First-principles data

We ran HSE06 on Re on In's site in ZnInGaO4 (R3m) (remark: a further charge may be stable) and found that its highest stable charge is 4 e and its lowest stable charge is 0.00 e.